spinel ZnCr₂Se₄ | PBE0 | calculated band gap: 1.81 eV; vs expt.: optical gap 1.28 eV (spinel, optical measurement)